Simulation summary

With r2SCAN+rVV10, we obtain for Bi substituting for Pb in PbO [I4/m] (1 in 12) a unit-cell parameter a of 10.06 Å, a c-axis lattice parameter of 3.455 Å, an avg. dopant–NN distance (3 neighbors) of 2.117 Å and an atomic volume change ΔΩ/Ω_0 of -2.479 %.
With mBEEF, we obtain for a neutral vacancy on the Si sublattice (VSi) (site 2 of 3) in Mg3GeSi4N8 [C2] (supercell size: 32 atoms) a computed largest energy gap near the Fermi level of 0.536 eV and a computed energy gap between occupied and unoccupied states of 0.536 eV.
With r2SCAN+rVV10, we obtain for the (110) face of NaBa2RuO6 [Fm-3m] (8.7 Å thick layer) a density of states within about 0.2 eV of the Fermi energy of 0.370 states/eV per atom, a spin polarization ratio near the Fermi energy of 99.58 % and a highest spin magnetic moment among all atomic sites of 0.895 μB.
Calculations on Ta2PtGe2 [C2/m] with HSE06 hybrid DFT yield a computed energy gap of 0.00 eV.
With N12, we obtain for Cd at the Cr position (CdCr) in Cr3Ge [Pm-3n] (on 1 of 24 sublattice sites) (remark: doubtful: it includes the strain energy of another functional's geometry) a ΔE_sub of 3.45 eV.
With MS-PBEl, we obtain for Si at the Ge position (SiGe) (8-fold site) in Ca5Ge3 [I4/mcm] (on 1 of 12 sublattice sites) a density of states within about 0.4 eV of the Fermi energy of 0.491 states/eV per atom.
With DFT-LDA, we obtain for Nb at the Hf position (NbHf) in ScHfTe4 [P2/m] (on 1 of 4 sublattice sites) a density of states within about 0.4 eV of the Fermi energy of 0.375 states/eV per atom.
With r2SCAN meta-GGA, we obtain for a neutral O interstitial in Hf3ZrCN3 [Pm-3m] (32-atom cell) a max. displacement of host atoms of 0.289 Å.
With BEEF-vdW, we obtain for a two-dimensional structure of Ag2RuBr6 [R-3] (2-layer-thick film) a work function φ of 6.48 eV.
Calculations on the (010) face of ZrNb2C3 [Immm] (4.5 Å thick layer) with optB88-vdW yield a density of states within about 0.2 eV of the Fermi energy of 0.424 states/eV per atom.
Calculations on the (11-20) face of YCu3P2 [P-3m1] (7.9 Å thick layer) with r2SCAN+rVV10 yield a computed energy gap of 0.00 eV.
With r2SCAN meta-GGA, we obtain for the (110) face of Y2Cu2Ga [Cmmm] (11.6 Å thick layer) a density of states within about 0.2 eV of the Fermi energy of 0.581 states/eV per atom.
Calculations on TaZn8 [I4/mmm] with r2SCAN meta-GGA yield a computed energy gap of 0.00 eV.
With GGA-PBEsol, we obtain for Ge at the Sb position (Ge_Sb) in Sb2VO5 [P-1] (on 1 of 8 sublattice sites) a unit-cell parameter a of 4.812 Å, a unit-cell edge length b of 5.354 Å, a c-axis lattice parameter of 9.152 Å, an avg. dopant–NN distance (3 neighbors) of 1.984 Å and an atomic volume change ΔΩ/Ω_0 of -0.561 %.
Calculations on Ba2SrAg [Pnma] with r2SCAN+SOC (remark: doubtful: it includes the strain energy of another functional's geometry) yield an E_form of -0.13 eV per atom.
Calculations on a neutral Zr vacancy (next to 3 Al, 12 Ni and 1 Zr) in Zr3Ni8Al [Cm] (36-atom cell, from the pure elements) with r2SCAN+rVV10 (remark: doubtful: it includes the strain energy of another functional's geometry) yield a defect formation enthalpy ΔH_f of 2.22 eV.
With GGA-PBEsol, we obtain for zinc-blende AlAs [F-43m] a mean clamped-ion dielectric constant of 9.545, a direction-averaged n(0) of 3.090 and an optical anisotropy Δn (n_e − n_o) of 0.000. As measured, AlAs (F-43m) has an electronic permittivity of 8.16 (sphalerite, extrapolated to high frequency) and a refractive index of 3.2 (300 K).
With HSE06 hybrid DFT, we obtain for Ba at the Sr position (BaSr) in SrMg4Ge3 [P4/mmm] (on 1 of 4 sublattice sites) (remark: doubtful: it includes the strain energy of another functional's geometry) a ΔE_sub of -0.27 eV.
With HSE06 hybrid DFT, we obtain for Hf at the Co position (HfCo) in Co2ZrSi2 [I4/mmm] (on 1 of 10 sublattice sites) a density of states within about 0.4 eV of the Fermi energy of 0.327 states/eV per atom.
Calculations on ZrVAg [P4/nmm] with r2SCAN+SOC yield a density of states within about 0.4 eV of the Fermi energy of 0.866 states/eV per atom.
With GGA-PBEsol, we obtain for a neutral vacancy on the Ag sublattice (VAg) in ScPdAg [Cmcm] (supercell size: 36 atoms) a density of states within about 0.4 eV of the Fermi energy of 0.485 states/eV per atom.
With GGA-PBEsol, we obtain for Ca6S5 [C2/m] a lowest optical-branch frequency at the BZ center (negative for an imaginary mode) of 126.6 1/cm.
With GGA-PBEsol, we obtain for ScZnIn2 [Cmcm] a density of states within about 0.4 eV of the Fermi energy of 0.437 states/eV per atom.
With HSE06 hybrid DFT, we obtain for a neutral Mo antisite on the Ta site (MoTa) in TaNbMoP3 [Cm] (36-atom cell, chemical potentials of the pure elements) (remark: doubtful: it includes the strain energy of another functional's geometry) a defect formation enthalpy ΔH_f of 0.88 eV.